Calculated properties

According to HSE06 hybrid DFT, a neutral Si-on-Ge antisite in YIr6Ge3Si in P-6m2 (33-atom cell, from the pure elements) (remark: doubtful: it includes the strain energy of another functional's geometry) has a defect formation enthalpy ΔH_f of -0.8 eV.

At the DFT (PBEsol) level, a neutral missing Mg atom in KMgAuSe2 in P2/c (30-atom host supercell, chemical potentials taken from the elemental phases) shows a defect formation enthalpy ΔH_f of 3.7 eV.

At the vdW-DF3-opt2 level, neutral antisite Sb on the Te sublattice (next to 3 Ge and 3 Sb) in InSbGeTe4 in R3m (28-atom host supercell, chemical potentials taken from the elemental phases) shows a defect formation enthalpy ΔH_f of 0.7 eV.

According to AM05, a neutral missing Ca atom in Ca2Ni4InSi3 in P-4m2 (30-atom host supercell, chemical potentials taken from the elemental phases) (remark: doubtful: it includes the strain energy of another functional's geometry) has a defect formation enthalpy ΔH_f of 3.9 eV.

According to r2SCAN meta-GGA, a neutral missing O atom (site 2 of 3) in BaGaP2O8 in C2/m (36-atom host supercell, chemical potentials taken from the elemental phases) has a defect formation enthalpy ΔH_f of -1.0 eV.

According to r2SCAN+rVV10, a neutral O interstitial in K2Cd2STe2 in C2/m (28-atom host supercell, chemical potentials taken from the elemental phases) (remark: doubtful: it includes the strain energy of another functional's geometry) has a defect formation enthalpy ΔH_f of -0.9 eV.

According to DFT-LDA, a neutral S interstitial in Cd7HgS7Se in R3m (48-atom cell, from the pure elements) (remark: doubtful: it includes the strain energy of another functional's geometry) has a defect formation enthalpy ΔH_f of 1.0 eV.

According to vdW-DF2, a neutral Cu interstitial in Mg3ZnO4 in Imm2 (32-atom cell, from the pure elements) (remark: doubtful: it includes the strain energy of another functional's geometry) has a defect formation enthalpy ΔH_f of 6.1 eV.

At the PET-MAD-S 1.6 (machine-learned potential) level, a neutral missing Zr atom (next to 6 Bi, 1 Hf and 3 Zr) in ordered Hf0.25Zr0.75Bi in Pmmn (32-atom host supercell, chemical potentials taken from the elemental phases) shows a defect formation enthalpy ΔH_f of 2.2 eV.

At the DFT (PBEsol) level, a neutral Cu vacancy in SrCuF4 in I4/mcm (24-atom cell, from the pure elements) shows a defect formation enthalpy ΔH_f of 4.0 eV.

At the HSE06 hybrid DFT level, a neutral Se vacancy in Cu2ZnSnSe2Te2 in Fmm2 (32-atom cell, from the pure elements) (remark: doubtful: it includes the strain energy of another functional's geometry) shows a defect formation enthalpy ΔH_f of 1.9 eV.

According to HSE06 hybrid DFT, a neutral Zn-on-Sb antisite in Zn2BiSbO6 in R-3 (40-atom cell, from the pure elements) (remark: doubtful: it includes the strain energy of another functional's geometry) has a defect formation enthalpy ΔH_f of 5.2 eV.

At the r2SCAN+rVV10 level, a neutral missing N atom (site 2 of 3) in Zr5TiN6 in P-3m1 (36-atom host supercell, chemical potentials taken from the elemental phases) shows a defect formation enthalpy ΔH_f of 3.4 eV.

According to TM, a neutral missing Rh atom in RhPt2 in I4/mmm (supercell size: 27 atoms, chemical potential limit: Pt-rich) (remark: doubtful: it includes the strain energy of another functional's geometry) has a defect formation enthalpy ΔH_f of 1.3 eV.

At the DFT (PBEsol) level, a neutral missing Cd atom (site 2 of 4) in Cd4Zn2S5Te in Cm (24-atom host supercell, chemical potentials taken from the elemental phases) (remark: doubtful: it relaxed to a cell whose proportions differ from the given one's by over 8%) shows a defect formation enthalpy ΔH_f of 3.4 eV.

At the SCAN level, a neutral As vacancy in LiBeAs in P63mc (72-atom cell, from the pure elements) (remark: doubtful: it includes the strain energy of another functional's geometry) shows a defect formation enthalpy ΔH_f of 4.3 eV.

According to r2SCAN meta-GGA, a neutral S-on-Tl antisite (6-fold site) in Pd3Tl2S2 in R-3m (28-atom cell, from the pure elements) has a defect formation enthalpy ΔH_f of 1.4 eV.

According to DFT (PBEsol), a neutral missing vanadium atom (site 2 of 3) in V3Cr3Mn2 in Pmmm (32-atom host supercell, chemical potentials taken from the elemental phases) has a defect formation enthalpy ΔH_f of 4.0 eV.

At the r2SCAN meta-GGA level, a neutral missing In atom in Ni6In2C in Fm-3m (36-atom host supercell, chemical potentials taken from the elemental phases) shows a defect formation enthalpy ΔH_f of 2.0 eV.

According to r2SCAN meta-GGA, neutral antisite Co on the Ni sublattice in CoNi in P-3m1 (supercell size: 36 atoms, chemical potential limit: Ni-rich) has a defect formation enthalpy ΔH_f of 0.0 eV.

According to DFT (PBEsol), a neutral missing In atom in Zr7In in Fm-3m (supercell size: 32 atoms, chemical potential limit: In-rich) has a defect formation enthalpy ΔH_f of 3.3 eV.

At the PET-OMat-S (machine-learned potential) level, a neutral missing Ir atom (next to 1 Fe, 7 Ir and 4 Ru) in RuFeIr4 in Pmmm (36-atom host supercell, chemical potentials taken from the elemental phases) shows a defect formation enthalpy ΔH_f of 2.3 eV.

According to HSE06 hybrid DFT, a neutral missing Ag atom (next to 3 Ag and 9 Au) in PdAu7Ag4 in P-1 (24-atom host supercell, chemical potentials taken from the elemental phases) (remark: doubtful: it includes the strain energy of another functional's geometry) has a defect formation enthalpy ΔH_f of 0.8 eV.

According to r2SCAN meta-GGA, a neutral missing Ni atom in Ti4MoNi in P4/mmm (24-atom host supercell, chemical potentials taken from the elemental phases) has a defect formation enthalpy ΔH_f of 2.0 eV.